r²SCAN run on La5CO4 (Immm) finished: unscreened intraband plasma energy = 4.76 eV, smallest eigenvalue of the unscreened plasma frequency tensor = 4.20 eV, lowest bulk plasmon energy = 12.88 eV, plasmonic FOM (−Re ε/Im ε) at 633 nm = 0.60, opaque-surface solar absorptance α_sol = 44 %, light transmittance τv of a 10 nm layer = 71 %
r²SCAN run on TlBaSrCa₂Cu₃O₉ (No. 6) finished: average volume per atom = 13 Å3/atom